Within PBEsol, Ti2Ge [I4/mcm] is found to have an energy of formation of -0.6 eV/atom.

Within HSE06, the (10$\bar{1}$0) facet of Ag$_{5}$Cu [No. 164] (12.3 Å thick layer) is found to have a work function of 4.1 eV.

Within SOGGA11, Ba$_{4}$Zn$_{6}$TlGaSn$_{8}$ [No. 121] is found to have a volume of 28 Å³/atom.

The (100) surface of CrP2 [C2/m] (14.1 Å film) was studied in MS1 (remark: doubtful: it includes the strain energy of another functional's geometry), where its surface energy equals 1.5 J/m2.

Within r2SCAN, a Lu$_{Mn}$ center in manganese monoboride (MnB) [No. 63] (8.33% Lu doping) is found to have a density of states within about 0.4 eV of the Fermi level of 0.383 states/eV per atom, a spin polarisation near the Fermi level of 1.40 %, a net spin moment of the cell of 23.3 μB and a largest spin moment on one atom of 2.354 μB.

Within r2SCAN, a Pb$_{Al}$ center in Ti$_{5}$ZnAl$_{2}$ [No. 12] (substituted fraction x = 1/8) is found to have a lattice constant a of 5.620 Å, a lattice constant b of 5.619 Å, a lattice constant c of 8.737 Å, a mean distance from the doped site to its 12 nearest neighbours of 2.923 Å and a change in volume per atom of 1.793 %.

The (100) facet of Hf$_{2}$Ta$_{3}$VC$_{6}$ [No. 12] (4.7 Å thick layer) was studied in HSE06, where its density of states within about 0.2 eV of the Fermi level equals 0.356 states/eV per atom.

Within PBEsol, martensitic NbCo$_{2}$Sn is found to have a density of states within about 0.4 eV of the Fermi level of 0.792 states/eV per atom, a spin polarisation near the Fermi level of -9.89 % and a largest spin moment on one atom of 0.622 μB.

The (010) facet of SrYAuSe$_{3}$ [No. 11] (6.1 Å thick layer) was studied in r2SCAN+D3(BJ), where its electron affinity equals 3.3 eV.

A neutral Vac$_{P}$ center (site 4 of 5) in In$_{3}$Ga$_{4}$P$_{5}$As$_{2}$ [No. 8] (42-site supercell) was studied in r2SCAN, where its mean outward shift of the defect site's first shell of neighbours equals -0.248 Å and its largest shift of a host atom equals 1.031 Å.

Within PET-OMat-S (machine-learned potential), Zr2TaFe [P4mm] is found to have an energy of formation of 0.0 eV/atom.

A neutral Ca-on-Sn antisite (next to 8 Ca and 2 Sn) in Ca4MgSn3 [C2/c] (32-atom cell, from the pure elements) was studied in r2SCAN (remark: doubtful: it includes the strain energy of another functional's geometry), where its defect formation energy equals 1.7 eV.

ZrOHBr [No. 160] was studied in r2SCAN+D3(BJ) (remark: doubtful), where its mean electron mass equals 1.41 m_e.

A (001) film of VMo (slab thickness ca. 12 Å, Miller indices {100} in the underlying cubic lattice, Cr substitution at the outermost Mo positions) was studied in r2SCAN (remark: doubtful), where its density of states within about 0.2 eV of the Fermi level equals 1.009 states/eV per atom, its spin polarisation near the Fermi level equals -3.77 % and its largest spin moment on one atom equals 3.197 μB.

Within rMS-RPBEl, a (10-10) film of Ca$_{2}$Au$_{6}$Sb (thickness ≈ 11 Å, indices referred to the ordered cell, Pt substituted for the outermost Au) is found to have a work function of 3.8 eV.

Cs$_{3}$Ag$_{3}$As$_{2}$ [No. 166] was studied in PET-MAD-S 1.6+D3(BJ) (machine-learned potential), where its bulk modulus equals 22 GPa.

zirconium disulfide (ZrS$_{2}$) [No. 11] was studied in PBEsol, where its volume equals 20 Å³/atom.

Pt3In2 [P63/mmc] was studied in optB88-vdW, where its density of states within about 0.4 eV of the Fermi level equals 0.233 states/eV per atom.

Sc$_{4}$MgCdS$_{8}$ [No. 216] was studied in LDA, where its energy of mixing from Sc2CdS4 and Sc2MgS4 in the Fd-3m structure equals 0.494 meV/atom.

Within HSE06, the (110) surface of YLuS3 [Cmcm] (7.1 Å film) is found to have a computed smallest direct gap of 2.817 eV.

The (11$\bar{2}$0) facet of HgGe$_{2}$S$_{2}$ [No. 166] (5.4 Å thick layer) was studied in SCAN+rVV10, where its ionization energy equals 5.6 eV.

Within PBEsol, AgZn$_{5}$ [No. 189] is found to have a density of states within about 0.4 eV of the Fermi level of 0.192 states/eV per atom.

Within PET-MAD-S 1.6 (machine-learned potential), a Pb$_{Sn}$ center in Li$_{2}$Sn$_{2}$Se$_{3}$ [No. 2] (substituted fraction x = 1/10) is found to have a substitution energy of -0.5 eV.

Within r2SCAN, a neutral Vac$_{Mo}$ center in Ti$_{6}$MoCu [No. 139] (vs. pure elements, 32 atoms/cell) is found to have a defect formation energy of 1.2 eV.